Calculations on Ag4Sn (space group C2/m) (+1.2% isotropic strain within the (100) plane) with MACE-MPA-0 (machine-learned potential) (remark: doubtful) yield an E_strained − E_unstrained of 0.937 meV/atom and an average in-plane normal stress (+ tensile, − compressive) of 0.624 GPa.
Calculations on Ni2Cu3 (space group Immm) (+2% isotropic strain within the (100) plane) with HSE06 (remark: doubtful) yield an E_strained − E_unstrained of 5.987 meV/atom and an average in-plane normal stress (+ tensile, − compressive) of 3.993 GPa.
Calculations on TaTiCo6 (space group Pmm2) (+2% biaxial strain in the (001) plane, other dimensions held) with PET-OMat-S (machine-learned potential) yield an E_strained − E_unstrained of 12.93 meV/atom and an average in-plane normal stress (+ tensile, − compressive) of 8.302 GPa.
With SevenNet-0 (machine-learned potential), we obtain for BaCoO2 (space group Cmme) (+1.5% isotropic strain within the (010) plane) an E_strained − E_unstrained of 3.656 meV/atom and an average in-plane normal stress (+ tensile, − compressive) of 2.442 GPa.
Calculations on wurtzite-derived BeSiN2 (-1.5% isotropic strain within the (010) plane) with PET-MAD-S 1.6 (machine-learned potential) yield an E_strained − E_unstrained of 6.843 meV/atom and an average in-plane normal stress (+ tensile, − compressive) of -8.820 GPa.
With CHGNet 0.3.0 (machine-learned potential), we obtain for Ta2W5 (space group C2/m) (under biaxial strain of +3% in the (001) plane, other dimensions fixed) an E_strained − E_unstrained of 49.71 meV/atom and an average in-plane normal stress (+ tensile, − compressive) of 14.39 GPa.
With r2SCAN, we obtain for Sc3In2N5 (space group Immm) (+3% biaxial strain in the (100) plane) an E_strained − E_unstrained of 27.97 meV/atom and an average in-plane normal stress (+ tensile, − compressive) of 12.01 GPa.
With PBEsol, we obtain for Sr2CdGeN (space group P21/m) (-2% isotropic strain within the (001) plane) (remark: doubtful) an E_strained − E_unstrained of 6.166 meV/atom.
With PET-OMAD-S (machine-learned potential), we obtain for Pb7SnS6Se2 (space group C2/m) (under biaxial strain of -1.5% in the (100) plane, other dimensions fixed) an E_strained − E_unstrained of 4.263 meV/atom and an average in-plane normal stress (+ tensile, − compressive) of -1.791 GPa.
With EAM (force field), we obtain for TiCo4Pt (space group F-43m) (-1.5% isotropic strain within the (111) plane) an E_strained − E_unstrained of 6.252 meV/atom and an average in-plane normal stress (+ tensile, − compressive) of -5.442 GPa.
Calculations on BaSrTiRuO6 (space group F-43m) (ε_[111] = +3%, uniaxial) with PET-OMat-S (machine-learned potential) yield an E_strained − E_unstrained of 7.906 meV/atom and a longitudinal stress in uniaxial tension (+) or compression (−) of 6.605 GPa.
With PET-OMAD-S (machine-learned potential), we obtain for MgAg2SiTe4 (space group I-42m) (ε_[110] = -0.5%, uniaxial) an E_strained − E_unstrained of 0.132 meV/atom and a longitudinal stress in uniaxial tension (+) or compression (−) of -0.217 GPa.
With PET-OMat-S (machine-learned potential), we obtain for Mg3Cd3S4Se2 (space group P3m1) (under biaxial strain of +3% in the (0001) plane, other dimensions fixed) an E_strained − E_unstrained of 15.87 meV/atom and an average in-plane normal stress (+ tensile, − compressive) of 3.077 GPa.
Calculations on Ni2Co7 (space group Immm) (under biaxial strain of +2% in the (100) plane, other dimensions fixed) with MEAM (force field) yield an E_strained − E_unstrained of 11.91 meV/atom and an average in-plane normal stress (+ tensile, − compressive) of 8.225 GPa.
Calculations on Cd2Zn4S5Te (space group P3) (-1.5% isotropic strain within the (0001) plane) with Stillinger-Weber (force field) yield an E_strained − E_unstrained of 5.137 meV/atom and an average in-plane normal stress (+ tensile, − compressive) of -2.474 GPa.
With PET-OMAD-S (machine-learned potential), we obtain for CaCu2O3 (space group Pmmn) (ε_[100] = -1.5%, uniaxial) an E_strained − E_unstrained of 1.062 meV/atom and a longitudinal stress in uniaxial tension (+) or compression (−) of -1.833 GPa.
With MS-PBEl, we obtain for antiperovskite Ti3InN (-2.4% [001] uniaxial strain, lateral dimensions fixed) an E_strained − E_unstrained of 3.127 meV/atom and a longitudinal stress in uniaxial tension (+) or compression (−) of -3.834 GPa.
With r2SCAN+rVV10, we obtain for Cr2S3Se (space group P3m1) (+1% isotropic strain within the (0001) plane) an E_strained − E_unstrained of 2.540 meV/atom and an average in-plane normal stress (+ tensile, − compressive) of 2.405 GPa.
With PET-OMAD-S (machine-learned potential), we obtain for PbZn7O8 (space group P3m1) (under biaxial strain of +4.5% in the (0001) plane, other dimensions fixed) an E_strained − E_unstrained of 39.78 meV/atom and an average in-plane normal stress (+ tensile, − compressive) of 10.08 GPa.
With SevenNet-0 (machine-learned potential), we obtain for MnRh2In (space group P4/mmm) (-1% isotropic strain within the (001) plane) an E_strained − E_unstrained of 1.009 meV/atom and an average in-plane normal stress (+ tensile, − compressive) of -0.995 GPa.
With MACE-MPA-0 (machine-learned potential), we obtain for Fe4TiSi3 (space group P4/mmm) (+2% biaxial strain in the (001) plane) an E_strained − E_unstrained of 11.95 meV/atom and an average in-plane normal stress (+ tensile, − compressive) of 8.540 GPa.
With mBEEF, we obtain for LaTlSeTe (space group P-6m2) (-1.6% biaxial strain in the (0001) plane) an E_strained − E_unstrained of 3.765 meV/atom and an average in-plane normal stress (+ tensile, − compressive) of -1.007 GPa.
With CHGNet 0.3.0 (machine-learned potential), we obtain for PbMoF6 (space group P312) (+1.5% uniaxial strain along [0001]) an E_strained − E_unstrained of 0.260 meV/atom and a longitudinal stress in uniaxial tension (+) or compression (−) of 0.323 GPa.
Calculations on Pb7S3Se3Te (space group R3m) (+2% isotropic strain within the (0001) plane) with PBEsol yield an E_strained − E_unstrained of 4.978 meV/atom and an average in-plane normal stress (+ tensile, − compressive) of 1.433 GPa.